Q: What does r2SCAN+rVV10 give for the reaction P=O + NH3 → P(NH2)-OH of one molecule with one P=O bond in B/P co-doped amorphous silica (3 B and 2 P per 14 Si, Si$_{28}$B$_6$P$_4$O$_{75}$ supercell) (at one 1.45 Å bond picked as typical, with the attacked P bonded to O at 1.45, O at 1.56, O at 1.57 and O at 1.58 Å, and the double bond's O to 1 P, in the product) (remark: the glass is a bond-switching model)?
A: The distance from the attacked P to the double bond's O is 1.58 Å, the distance from the attacked P to the molecule's N is 1.75 Å, the distance from the molecule's N to the transferred H is 2.21 Å and the distance from the double bond's O to the transferred H is 0.98 Å.